First-principles data

| Compound | Space group | Method | Result |
|---|---|---|---|
| CaLa5P6 (calcium lanthanum phosphide) | C2/m | r2SCAN+rVV10 | ρλ along the worst axis 30.8 ×10⁻¹⁶ Ω m² |
| HfCuSiP | P4/nmm | r²SCAN | ρλ along the worst axis 61.9 ×10⁻¹⁶ Ω m² |
| Sc4Hf2C3S3 | C2/c | r²SCAN | ρλ along the worst axis 371 ×10⁻¹⁶ Ω m² |
| Mg2NiIrGe2 | Ibam | r²SCAN | ρλ along the worst axis 23.5 ×10⁻¹⁶ Ω m² |
| LaZn3Ga4 | P4/mmm | r²SCAN | ρλ along the worst axis 37.0 ×10⁻¹⁶ Ω m² |
| Ca-Pd-Cu-Sn compound CaPd4CuSn2 | R-3m | r²SCAN | ρλ along the worst axis 16.5 ×10⁻¹⁶ Ω m² |
| Hf2IrZn | P21/m | r²SCAN | ρλ along the worst axis 28.0 ×10⁻¹⁶ Ω m² |
| Zr-Zn-Ga compound Zr2ZnGa3 | R-3m | r²SCAN | ρλ along the worst axis 19.7 ×10⁻¹⁶ Ω m²; current spin polarisation P 9 % |
| Ni2PdSe4 (nickel palladium selenide) | P-1 | r²SCAN | ρλ along the worst axis 21.8 ×10⁻¹⁶ Ω m² |
| Ba2PdGe (barium palladium germanide) | Amm2 | r²SCAN | ρλ along the worst axis 112 ×10⁻¹⁶ Ω m² |
| Ce8CN3Cl4 | R-3m | r²SCAN | ρλ along the worst axis 56.8 ×10⁻¹⁶ Ω m² |
| Au-In-Bi compound Au7In2Bi | Cmmm | r²SCAN | ρλ along the worst axis 18.4 ×10⁻¹⁶ Ω m² |
| Sc5Se5S2 | C2/m | r²SCAN | ρλ along the worst axis 194 ×10⁻¹⁶ Ω m² |
| Ti5MoPt2 | I4/mmm | r²SCAN | ρλ along the worst axis 22.3 ×10⁻¹⁶ Ω m² |
| CaAcOsO6 (calcium actinium osmium oxide) | P312 | r²SCAN | ρλ along the worst axis 70.5 ×10⁻¹⁶ Ω m²; current spin polarisation P 100 % |
| Tl3InSn3S8 (thallium indium tin sulfide) | R-3m | r2SCAN+rVV10 | ρλ along the worst axis 29.9 ×10⁻¹⁶ Ω m² |
| V2RuGe (vanadium ruthenium germanide) | P2_1/m | r²SCAN | ρλ along the worst axis 30.8 ×10⁻¹⁶ Ω m² |
| Hf-Ir-Au compound Hf2IrAu3 | P4mm | r²SCAN | ρλ along the worst axis 39.0 ×10⁻¹⁶ Ω m² |
| Ag-Zn-In compound Ag5ZnIn | P4/mmm | r²SCAN | ρλ along the worst axis 10.8 ×10⁻¹⁶ Ω m² |
| NbVSe4 | P-6m2 | r2SCAN+rVV10 | ρλ along the worst axis 378 ×10⁻¹⁶ Ω m²; current spin polarisation P 9 % |
| Sr2ZnTaO6 (strontium zinc tantalum oxide) | P2_1/c | r²SCAN | ρλ along the worst axis 36.7 ×10⁻¹⁶ Ω m²; current spin polarisation P -99 % |
| Cr-Fe-Ir compound CrFe5Ir6 | Immm | r²SCAN | ρλ along the worst axis 27.4 ×10⁻¹⁶ Ω m² |
| CaNi12P6 (calcium nickel phosphide) | R-3m | r²SCAN | ρλ along the worst axis 23.0 ×10⁻¹⁶ Ω m² |
| Y3CSb | P4/mbm | r²SCAN | ρλ along the worst axis 22.3 ×10⁻¹⁶ Ω m² |
| Zr4CuSi (zirconium copper silicide) | P4/mcc | r²SCAN | ρλ along the worst axis 18.7 ×10⁻¹⁶ Ω m²; current spin polarisation P 5 % |
| Y-Sc-Mg compound Y3ScMg4 | P4/mmm | r²SCAN | ρλ along the worst axis 17.5 ×10⁻¹⁶ Ω m²; current spin polarisation P 16 % |
| HfTi2Ni2Pd2As4 | Pm | r²SCAN | ρλ along the worst axis 273 ×10⁻¹⁶ Ω m² |
| Ce3Pm4YN8 (cerium promethium yttrium nitride) | R-3m | r²SCAN | ρλ along the worst axis 40.7 ×10⁻¹⁶ Ω m² |
| La6In5Sn | Immm | r²SCAN | ρλ along the worst axis 42.2 ×10⁻¹⁶ Ω m² |
| Ag-Ga-Al compound Ag2Ga8Al | C2/m | r²SCAN | ρλ along the worst axis 19.0 ×10⁻¹⁶ Ω m² |
| Ni-Rh-Cu compound Ni3Rh3Cu | P6_3/m | r²SCAN | ρλ along the worst axis 15.4 ×10⁻¹⁶ Ω m²; current spin polarisation P 60 % |
| La-Au-Cd compound LaAu4Cd2 | I4/mmm | r²SCAN | ρλ along the worst axis 15.5 ×10⁻¹⁶ Ω m² |